First-principles data

LAK on r2SCAN geometries predicts that an O atom (bonded to 1 Ga and 3 Zn at 1.84 to 2.16 Å) in InGaZnO4 (amorphous, low density, 4.75 g/cm³) (pristine, quenched model 1) (remark: such values missed their lab check; a learned potential made the glass) has a ¹⁷O quadrupolar coupling constant C_Q of 3.04 MHz.